transition-state theory with Eckart tunneling on PBE0-D3(BJ)//ωB97X-D3(BJ) run on gas-phase H2O activation by RhCl(CO)2 through oxidative addition to yield RhH(OH)Cl(CO)2 (remark: the same calculation in ωB97M-V missed its lab check on rates; may be far slower at low pressure) finished: log10 of the high-pressure-limit rate constant (cm³ molecule⁻¹ s⁻¹) at 100 °C = -24.1, log10 of the high-pressure-limit rate constant (cm³ molecule⁻¹ s⁻¹) at 200 °C = -21.9, log10 of the high-pressure-limit rate constant (cm³ molecule⁻¹ s⁻¹) at 300 °C = -20.4, log10 of the high-pressure-limit rate constant (cm³ molecule⁻¹ s⁻¹) at 400 °C = -19.3